DFT (r2SCAN) predicts that the (100) surface of Pd3Bi2S2 (I2_13) (PdS2 termination above 2 Pd and, on the other side, Pd2Bi4 termination above PdS2) has a mean surface energy γ of 0.64 J m-2 and a directionally averaged mean tensile surface stress f of 0.7 N/m. DFT (r2SCAN) gives the (0001) surface of LaPdTl (P-62m) (La3Pd termination above Pd2Tl3 and, on the other side, Pd2Tl3 termination above La3Pd) a mean surface energy γ of 1.08 J m-2 and a directionally averaged mean tensile surface stress f of 0.8 N/m. DFT (r2SCAN) gives the (001) surface of Dy2CoGa8 (P4/mmm) (ending in 2 Ga over DyGa and, on the other side, ending in DyGa over 2 Ga) a mean surface energy γ of 0.86 J m-2 and a directionally averaged mean tensile surface stress f of 1.7 N/m. DFT (r2SCAN) predicts that the (100) surface of Mn2Ga5 (P4/mbm) (Ga termination above Ga and Ga and, on the other side, Mn termination above Ga) has a mean surface energy γ of 1.03 J m-2 and a directionally averaged mean tensile surface stress f of 1.4 N/m. r²SCAN+rVV10 gives the (100) surface of ordered Mg0.5Cd0.5Te (Pmc2_1) (CdTe termination above MgTe and, on the other side, MgTe termination above CdTe) a mean surface energy γ of 0.39 J m-2 and a directionally averaged mean tensile surface stress f of 0.3 N/m. DFT (r2SCAN) gives the (101) surface of CaPt2Si2 (P4/nmm) (2 Ca termination above PtSi and, on the other side, PtSi termination above PtSi and PtSi) a mean surface energy γ of 1.21 J m-2 and a directionally averaged mean tensile surface stress f of 1.2 N/m. DFT (r2SCAN) gives the (0001) surface of Ba4SrGa5Sn (P-6m2) (a half layer of Ba termination above BaGa and, on the other side, a half layer of Ba termination above SrSn) a mean surface energy γ of 0.55 J m-2 and a directionally averaged mean tensile surface stress f of 0.6 N/m. r²SCAN+rVV10 predicts that the (001) surface of Na2YbCdSb2 (Pmc2_1) (a half layer of Na termination above Cd and, on the other side, a half layer of Na termination above Yb) has a mean surface energy γ of 0.72 J m-2 and a directionally averaged mean tensile surface stress f of 0.0 N/m. DFT (r2SCAN) predicts that the (001) surface of Y2CuGa2 (C2/m) (Y termination above Cu and, on the other side, YGa termination above YGa) has a mean surface energy γ of 1.21 J m-2 and a directionally averaged mean tensile surface stress f of 1.0 N/m. DFT (r2SCAN) gives the (110) surface of Ca5MgZn2 (I4/mcm) (2 Ca termination above Ca2Mg2 and, on the other side, Zn termination above Ca4Zn2) a mean surface energy γ of 0.67 J m-2 and a directionally averaged mean tensile surface stress f of -0.1 N/m. r²SCAN+rVV10 gives the (01-12) surface of BiInSe2 (R3m) (a half layer of In termination above Se) a mean surface energy γ of 0.44 J m-2, an energy of the lowest unoccupied surface state below the CBM of 0.40 eV and a directionally averaged mean tensile surface stress f of 0.3 N/m. DFT (r2SCAN) predicts that the (001) surface of YPt2Ge2 (P4/nmm) (ending in Y over Pt and, on the other side, ending in Ge over 2 Pt) has a mean surface energy γ of 1.46 J m-2 and a directionally averaged mean tensile surface stress f of 0.6 N/m. r²SCAN+rVV10 gives the (0001) surface of HgSbAs (R3m) (Hg termination above Sb and, on the other side, As termination above Sb) a mean surface energy γ of 0.23 J m-2 and a directionally averaged mean tensile surface stress f of 0.6 N/m. DFT (r2SCAN) predicts that the (001) surface of Ho2CuGe6 (Amm2) (2 Ge termination above 2 Ge and Cu and, on the other side, Ho termination above Ge) has a mean surface energy γ of 1.13 J m-2 and a directionally averaged mean tensile surface stress f of 0.5 N/m. DFT (r2SCAN) gives the (21-30) surface of hexagonal GdInO3 (In0.5O (out of GdInO3) termination above a half layer of O, GdIn0.5O (out of GdInO), a half layer of O and GdInO3 and, on the other side, a half layer of O termination above 0.5 In (out of GdInO), a half layer of O, GdIn0.5O2 (out of GdInO3) and GdInO3) a mean surface energy γ of 1.09 J m-2, an occupied surface-state level above the bulk VBM of 0.12 eV and a directionally averaged mean tensile surface stress f of 0.7 N/m. DFT (r2SCAN) predicts that the (311) surface of Sc2TiRh5B2 (P4/mbm) (2 Rh termination above ScRhB and, on the other side, ScRhB termination above Sc) has a mean surface energy γ of 2.22 J m-2 and a directionally averaged mean tensile surface stress f of 2.2 N/m. DFT (r2SCAN) predicts that the (0001) surface of CoNiSi4 (R-3m) (Si termination above Ni and, on the other side, Si termination above Co) has a mean surface energy γ of 1.50 J m-2 and a directionally averaged mean tensile surface stress f of 1.1 N/m. DFT (r2SCAN) predicts that the (110) surface of ZrFe4P2 (P4_2/mnm) (2 Fe termination above Fe2P and, on the other side, Zr2P2 termination above 2 Fe) has a mean surface energy γ of 1.89 J m-2 and a directionally averaged mean tensile surface stress f of 1.7 N/m. DFT (r2SCAN) gives the (110) surface of Y5Al2Sb (I4/mcm) (Y2Sb2 termination above 2 Y and, on the other side, 2 Y termination above Al) a mean surface energy γ of 1.15 J m-2 and a directionally averaged mean tensile surface stress f of 1.3 N/m. DFT (r2SCAN) predicts that the (100) surface of Sr3Ir4In4 (I-43m) (3 Sr termination above 2 Ir and, on the other side, 2 Ir termination above 2 In) has a mean surface energy γ of 1.24 J m-2 and a directionally averaged mean tensile surface stress f of 0.4 N/m. DFT (r2SCAN) gives the (111) surface of C15 LaNi2 (Ni termination above La and, on the other side, La termination above 3 Ni) a mean surface energy γ of 1.21 J m-2 and a directionally averaged mean tensile surface stress f of 3.9 N/m. DFT (r2SCAN) gives the (10-13) surface of LaPt2In (P6_3/mmc) (In termination above LaPt2 and, on the other side, LaPt2 termination above In) a mean surface energy γ of 1.04 J m-2 and a directionally averaged mean tensile surface stress f of 1.2 N/m. DFT (r2SCAN) predicts that the (110) surface of La2Ni5C3 (P4/mbm) (a half layer of Ni termination above C and, on the other side, a half layer of Ni termination above La) has a mean surface energy γ of 2.03 J m-2 and a directionally averaged mean tensile surface stress f of 2.1 N/m. DFT (r2SCAN) predicts that the (0001) surface of Ho3Mn3Ga2Si (P-62m) (Ho3Si termination above Mn3Ga2 and, on the other side, Mn3Ga2 termination above Ho3Si) has a mean surface energy γ of 1.59 J m-2 and a directionally averaged mean tensile surface stress f of 0.6 N/m.